Computed values

## orthorhombic ordered Sc0.6In0.4N (Immm), (010) surface plane, 6.8 Å film
DFT (PBEsol) results
mean distance to the nearest neighbour: 2.223 Å
distance between the film's outermost nuclei: 4.627 Å
shortest distance between two atoms: 2.174 Å

## orthorhombic LiZnSb (Cmc21), neutral Zn_i, 24-atom cell, from the pure elements
DFT-LDA results
defect formation energy: 1.75 eV

## TaNbO5 (P1), Ti substituting for Ta (site 3 of 3), 1 in 6
DFT (PBEsol) results
substitution energy: 1.69 eV

## orthorhombic ordered Sn0.5Si0.5O2 (Cmmm), Sb_Sn, 1 in 4
MS2 results
remark: doubtful: it includes the strain energy of another functional's geometry
substitution energy: 2.51 eV

## Al2InB3Sb5As (P1)
AM05 results
remark: doubtful: it includes the strain energy of another functional's geometry
energy of formation: 0.30 eV/atom

## tetragonal Ta4WC5 (I4/m), (100) surface plane, 14.1 Å film
PET-OMAD-S (machine-learned potential) results
surface energy: 2.16 J/m2

## rhombohedral ordered GaAs0.5Sb0.5 (R3m), (11-20) surface plane, 6.3 Å film
r2SCAN meta-GGA results
remark: doubtful: it includes the strain energy of another functional's geometry
surface energy: 0.61 J/m2

## hexagonal VMoN2 (P-6m2), (11-20) surface plane, 5.6 Å film
DFT (PBE) results
surface energy: 2.50 J/m2

## triclinic ordered In0.6Al0.4As0.8P0.2 (P1)
DFT (PBEsol) results
hole mass (harmonic mean over directions): 0.110 m_e

## monoclinic In2GaAsSb2 (Pm), neutral Va_In (site 2 of 4), 24-atom cell, from the pure elements
DFT (PBE) results
remark: doubtful
defect formation energy: 2.25 eV

## monoclinic CoNiGeSi (P21/m), (001) surface plane, 11.7 Å film
r2SCAN meta-GGA results
density of states within about 0.2 eV of the Fermi level: 0.451 states/eV per atom

## hexagonal NbCrAlC (P-6m2)
PET-OMat-S (machine-learned potential) results
bulk modulus: 155 GPa

## chalcopyrite CdGeAs2 (I-42d), (110) surface, 16.8 Å film
r²SCAN+D3(BJ)-ATM results
calculated band gap: 0.81 eV
experiment: bulk CdGeAs2 (I-42d): band gap 0.53 eV (0 K)

## orthorhombic RuSbAs (Pmn21), neutral Va_Sb, under -1% of biaxial strain in the (010) plane (on the ordered crystal's own axes), 24-atom cell
DFT (PBE) results
mean outward shift of the defect site's first shell of neighbours: 0.155 Å
largest shift of a host atom: 0.279 Å

## wurtzite GaN (P63mc), (10-10) surface, 11.2 Å film
DFT (PBEsol) results
remark: doubtful: it includes the strain energy of another functional's geometry
surface energy: 1.86 J/m2

## trigonal Na2BaMgPNO8 (P3)
HSE06 hybrid DFT results
remark: doubtful: it includes the strain energy of another functional's geometry
energy of mixing from Na2BaMgP2O8 and Na2BaMgN2O8 in the P-3 structure: 5.558 meV/atom